Computed values

With r2SCAN, we obtain for a Ga atom (bonded to 4 O; 3.87 Å from the defect) at interstitial H (charge -1; as a hydroxyl; nearest metals Zn at 2.3 Å, Ga at 2.3 Å, In at 2.6 Å, In at 2.8 Å and In at 2.8 Å) in amorphous InGaZnO4 of low density (4.75 g/cm³) (remark: such values missed their lab check; a learned potential made the glass; it may ionize in a larger cell; metals trap two of the electrons, and in HSE06 such forms are almost never as stable as charge +1; includes a lasting rearrangement of the glass) a C_Q(⁷¹Ga) of 22.4 MHz and an EFG asymmetry parameter η of 0.68. Calculations on the 180° wall between polar domains on the (10-10) plane of wurtzite ZnO (the zigzag inversion boundary IDB*, at +1% biaxial strain across the polar axis) with r²SCAN+rVV10 yield a mean Zn bond length in the bulk-like region of a domain of 1.974 Å, an avg. Zn bond length, DW region of 1.973 Å and an average Zn bond length at the saddle point of domain-wall motion of 1.990 Å. Calculations on the La–Ta pair (neutral atoms, isolated) (lowest electronic state found, relative to the separate atoms) with scalar-relativistic r²SCAN (remark: not checked against measurements) yield an interaction energy at a separation of 0.9 Å of 481.5 eV and an interaction energy at a separation of 1 Å of 301.9 eV. Calculations on the etch step H2O2(g) → H2O (near the surface, with no covalent bond to it) + O (on its neighbour Si and the site's own Si), with the surface's Si-Si (the named bond) parted (the first reaction of H2O2 near the Si-Si back bond of (*Si)2Si(OH)2; once the site has reacted with 1 H2O) on Si(111) with one H bonded to every outermost Si atom (1.15 nm² cell) with transition-state theory on HSE06-D3(BJ)//r²SCAN+rVV10 (remark: r2SCAN+rVV10 missed its lab check on barriers; another bond may react more easily) yield a log10 of the rate per vacant site in s⁻¹ for barrier crossing from the gas phase, 1 Torr and 25 °C of -7.5, a log10 of the rate per vacant site in s⁻¹ for barrier crossing from the gas phase, 1 Torr and 250 °C of -3.9, a log10 of the rate per vacant site in s⁻¹ for barrier crossing from the gas phase, 1 Torr and 600 °C of -1.7, a log10 of the rate coefficient in s⁻¹ for crossing the activation barrier from the adsorbed state, 25 °C of -4.2, a log10 of the rate coefficient in s⁻¹ for crossing the activation barrier from the adsorbed state, 250 °C of 2.6 and a log10 of the rate coefficient in s⁻¹ for crossing the activation barrier from the adsorbed state, 600 °C of 6.2. With HSE06, we obtain for missing In atom with H added, near the boundary of amorphous Al2O3 on amorphous In3GaZn2O8 (2.3 Å into the amorphous In3GaZn2O8 from interface 1) (remark: one site in one model; not checked against measurements) a detachment energy of hydrogen as a free atom, with the charge state staying at 0 of 4.74 eV. Calculations on substitutional nickel on the hafnium site (Ni_Hf) in HfN (hafnium nitride) in #225 with r2SCAN yield a partial charge on nickel from Bader analysis of 0.32 e, a magnetic moment on the Ni atom of 0.0 Bohr magnetons, a relaxation volume ΔV_rel of 0.0 Å3, a minimum Ni-N distance of 2.00 Å and a minimum Ni-Hf distance of 2.58 Å. Calculations on wurtzite Al0.75Sc0.25N with Ca on 2.08% of the cation sites and O on 2.08% of the anion sites (stress-free, one quasi-random Al35Sc12CaN47O cell) with PBEsol yield a static relative permittivity εr normal to c at constant strain of 9.67 and a c-axis static dielectric constant, strain-clamped of 13.09. With r²SCAN+rVV10 on r²SCAN geometries, we obtain for a single Ru interstitial in amorphous sp² BN (charge +2, Fermi level at mid-gap, mean over cells' lowest sites) (remark: not checked against measurements; the glass is a bond-switching model; the glass settled further in some cells) a dissolution energy relative to bulk Ru of 3.97 eV and a solution energy relative to a free ruthenium atom of -2.70 eV.